First-principles data

Formula, Space group, System, Theory, Remark, ΔQ in the one-dimensional configuration coordinate diagram (-1/-2) [amu^½ Å], Maximum atomic displacement between charge states -1 and -2 [angstrom]
beta-Si3N4, P6_3/m, "V_Si–H_i, spin magnetic moments of 0 and 1 μB in charge states -1 and -2, respectively, metastable in charge state -1", HISS, one charge is never the lowest (negative U), 1.24, 0.25